{"compound": "amorphous SiO2 with a methylated surface, used as a model of SiOCH, having 2.8 Si-CH3 and 1.4 OH per square nanometer", "system": "RuO4 adsorbed on a full inhibitor layer of butyltrihydroxysilane (bound by Si(nBu)(OH)3 → SiC4H11O3* + H*; 2.8 per nm²), supercell area 1.45 nm², p_gas = 10 Pa", "method": "transition-state theory on ωB97M-V//r2SCAN+rVV10", "remark": "not checked against measurements; one patch of a glass that a learned potential made; the slab may have a lower form; with estimated vibrations", "log10 of the equilibrium fractional coverage by the intact molecule, ignoring reactions (250 °C)": -7.4}